First-principles data

| crystal | symmetry | method | stabilisation of the most favourable collinear or non-collinear magnetic structure with respect to FM [meV per magnetic atom] |
|---|---|---|---|
| Cu3MgGe2O8 | P43212, no. 96 | r²SCAN+U | 7 |